clean C54-TiSi2(001) slab, C atom (bonded to O and Mo; one of 3 alike) of intact adsorbed Mo(CO)6, coverage 0.64 per nm² / r2SCAN ΔSCF on r2SCAN+rVV10 geometries (remark: not checked against measurements; the thin slab distorts; the surface is metastable, as it has a lower form; at best metastable, as a reacted form is lower) / core-level C 1s binding-energy shift (relative to C bonded to O and Mo in gaseous hexacarbonylmolybdenum, after adding the adsorbate-free surface's work function) -3.55 eV / initial-state part of the C 1s shift (relative to C bonded to O and Mo in gaseous hexacarbonylmolybdenum, after adding the adsorbate-free surface's work function) -1.04 eV / final-state (screening) part of the C 1s shift (relative to C bonded to O and Mo in gaseous hexacarbonylmolybdenum, after adding the adsorbate-free surface's work function) -2.51 eV
wurtzite ZnO [P63mc], Na on Zn's site next to a vacancy of O, charge 0, spin 1/2, about Cs symmetry, nucleus: O with 4 Zn at 1.94 to 2.00 Å, 1.94 Å from the atom with the most spin, mean of 2 alike / HSE06 (remark: this charge is never the stable one) / isotropic ¹⁷O hyperfine coupling a -17.8 MHz / axial ¹⁷O hyperfine coupling b (A∥ = a + 2b) -3.48 MHz / quadrupole coupling eQVzz/h of ¹⁷O -0.98 MHz / field-gradient asymmetry η 0.30 / net spin on the atom (in its Voronoi cell) 0.023 electrons / net s spin on the atom (in its PAW sphere) 0.002 electrons
amorphous 1:1:4 indium-gallium-zinc oxide, Zn atom (bonded to 4 O; to 5 O without the defect; 3.72 Å from the defect) at interstitial H (charge +1; as a hydroxyl; nearest metals Zn at 2.4 Å, In at 2.5 Å, Zn at 2.5 Å, In at 2.6 Å and Zn at 2.7 Å) / HSE06 on r2SCAN geometries (remark: such values missed their lab check; a learned potential made the glass; includes a lasting rearrangement of the glass) / quadrupole coupling C_Q of ⁶⁷Zn 22.8 MHz
step H2* + Cl* → HCl* + H* on Co/Si-terminated CoSi(100) at a pre-existing Cl coverage of 8.5 per nm², 1.17 nm² cell / harmonic transition-state theory on r2SCAN+rVV10//rev-vdW-DF2 (remark: the same calculation in rev-vdW-DF2 missed its lab check on clean surfaces' barriers; the surface itself rearranges; the layer rearranges into a higher form than its reference, and a lower one may exist; the barrier may be too high, as the path starts above the reactants' lowest state; the slab's lower magnetic state isn't used) / log10 of the forward rate constant in s⁻¹ (200 °C, per site at unit coverages) 4.9 / log10 of the forward rate constant in s⁻¹ (300 °C, per site at unit coverages) 6.3 / log10 of the forward rate constant in s⁻¹ (400 °C, per site at unit coverages) 7.3
diffusion of the pair of substitutional Ru and a vacancy on Al sites along the coincidence interface of Al3Sc(111) with O-terminated α-quartz SiO2(0001), matched at 3:4 surface cells, rotated by 30°, SiO2 strained by 1.7% and 1.7% / RPBE (remark: the same calculation in r2SCAN missed its lab check; an idealized interface; a lower structure may exist) / segregation energy from the same defect in bulk Al3Sc (negative if bound) -2.29 eV
zinc-blende ZnS [F-43m, cubic], vacancy-vacancy pair (V(Zn)–V(Zn)), charge -2, atom: S with 1 S at 2.13 Å and 2 Zn at 2.38 Å, 1.7 Å from the defect / HSE06 ΔSCF on r2SCAN geometries (remark: such values missed their lab check, which had only other elements) / core-level S 2p binding-energy shift (relative to the perfect crystal) 0.02 eV
ZnCl2 (bulk) [Pna21], etch reaction ZnCl2(s) + 2 PEt3(g) → ZnCl2(PEt3)2(g) / r2SCAN+rVV10 / overall reaction energy per atom removed -0.87 eV
gaseous SeCl(NiPr2), name: chloro(diisopropylamido)selenium / binary-encounter-Bethe (BEB) theory on Hartree-Fock orbitals with an ωB97M-V threshold (remark: not checked against measurements) / electron energy at the peak of the ionization cross section 73 eV